DFT results

- MnNi₅Cu₆ (Immm): PBEsol calculated band gap 0.00 eV
- Mg₄STe₃ (P3m1): PBEsol calculated band gap 1.80 eV
- C₁₂H₁₂As₂S₂ (P-1), at 3 GPa: HSE12s calculated band gap 2.00 eV
- VFe8 (I4/mmm): PBEsol (remark: doubtful) calculated band gap 0.00 eV